[r2SCAN+rVV10 with HSE06 band edges] BaO2H2 (001)/rhombohedral GeTe (11-20) heterojunction: valence-band edge of BaO2H2 above that of GeTe = -2.12 eV, conduction-band edge of BaO2H2 above that of GeTe = 3.65 eV
[r2SCAN+rVV10 with HSE06 band edges] ZrSiO4 (110)/TlI (010) heterojunction: valence-band edge of ZrSiO4 above that of TlI = -3.47 eV
[r2SCAN+rVV10 with HSE06 band edges] Pm-3m SrZrO3(110) on Fm-3m Na2Te(110): valence-band edge of SrZrO3 above that of Na2Te = -1.41 eV, conduction-band edge of SrZrO3 above that of Na2Te = 0.72 eV
[r2SCAN+rVV10 with HSE06 band edges] CaSb2O6 (10-11)/InSe (0001) [P6_3/mmc] heterojunction: valence-band edge of CaSb2O6 above that of InSe = -2.80 eV, conduction-band edge of CaSb2O6 above that of InSe = 0.89 eV